Calculated properties

Q: What does r2SCAN+rVV10 give for the antipolar Pbca phase of ZrO$_{2}$ with Ba substituted on 6.25% of the cation sites and 3.12% of the O sites vacant for charge compensation (clamped to the polar phase's (111) plane at 0% biaxial strain, in its own lowest orientation, one quasi-random Zr30Ba2O62 cell)?
A: The cell volume normalized per cation site is 34.47 Å^3 and the in-plane film stress, averaged over the two in-plane directions (tensile > 0) is 1.0 GPa.

Q: What does r²SCAN give for Al-site Mg in the core of the 30° Al-core Shockley partial in aluminum arsenide (AlAs) in F$\bar{4}$3m, No. 216 (Burgers vector 1/6⟨112⟩, line along ⟨110⟩, glide plane (111), core structure: glide set, with its core atoms paired along the line, one defect per 16.1 Å of line)?
A: The nearest-neighbour distance of Mg in the bulk, charge state -1 is 2.55 angstrom and the q_Löwdin(Mg), bulk, defect charge -1 is 1.44 e.